DFT results

RPBE//r²SCAN+rVV10 gives the reaction Te (adatom) + As (top layer) → Te (top layer) + As (adatom) (incorporation of an adatom) on bare InAs(110) (1.57 nm² supercell) (remark: not checked against measurements) an energy of incorporation, negative when favorable of 0.10 eV.
rev-vdW-DF2//r²SCAN+rVV10 predicts that the reaction Pb (adatom) + Sb (top layer) → Pb (top layer) + Sb (adatom) (incorporation of an adatom) on clean Sb-terminated Si(001)-(2×1) (2.36 nm² supercell) (remark: not checked against measurements; includes a rearrangement of the surface) has an energy of incorporation, negative when favorable of 0.75 eV.